formula  symmetry  system  functional  remark  result  measured
w-AlN  -  uniaxial [11-20] strain of -2.25%  MEAM (force field)  -  ΔE vs. the undeformed cell 3.455 meV per atom; uniaxial stress (tension positive) -4.893 GPa  -
In2GeHfO7  Cm  +3% biaxial strain in the (001) plane, other dimensions held  PBEsol  doubtful  direction-averaged hole mass m<sub>h</sub> (harmonic mean) 2.463 m0; ΔE vs. the undeformed cell 22.15 meV per atom  -
Al3 Ir2 Ti1  #164  -  MACE-MPA-0 (machine-learned potential)  -  lowest zone-centre optic mode frequency (negative when imaginary) 44.44 1/cm  -
ordered TiTa<sub>0.5</sub>Nb<sub>0.5</sub>Ru<sub>2</sub>  #123  uniaxial [110] strain of +1%  r2SCAN  -  ΔE vs. the undeformed cell 0.984 meV per atom; uniaxial stress (tension positive) 1.895 GPa  -
ordered GeSb<sub>2</sub>Se<sub>1.5</sub>Te<sub>2.5</sub>  #160  -  optB88-vdW  -  E<sub>f</sub> -0.04 eV/atom  -
ordered W<sub>0.25</sub>Mo<sub>0.75</sub>  #123  -0.75% (001) biaxial strain  EAM (force field)  -  ΔE vs. the undeformed cell 2.926 meV per atom; avg. in-plane stress (+ = tension) -3.978 GPa  -
Cd6 S3 Se2 Te1  #8  (001) biaxial strain, ε<sub>∥</sub> = +1%, ε<sub>⊥</sub> = 0  PBE  doubtful  direction-averaged hole mass m<sub>h</sub> (harmonic mean) 0.244 m0  -
Zn5S2SeTe2  C2221  -  MACE-MPA-0 (machine-learned potential)  -  bulk modulus K 52 GPa  -
L11 CoPt  #166  FM state  PBEsol  -  length of lattice vector a 2.664 Å; c-axis lattice parameter 12.74 Å; ρ<sub>calc</sub> 16.16 g/cc; mean nearest-neighbour distance 2.622 Å  CoPt (P4/mmm): density = 15.5 g/cm³ (equiatomic permanent-magnet alloy)
Fe3 Ge1 Zr2  #194  -2.4% (0001) biaxial strain  LDA  -  magnetic moment 0.59 μB per atom  -
N3 Sc2 Y1  #12  -  PBE  -  V/N 12.6 A^3/atom  -
Mg6 S3 Se1 Te2  #156  -  HSE06@PBE  -  calculated bandgap energy 2.12 eV  -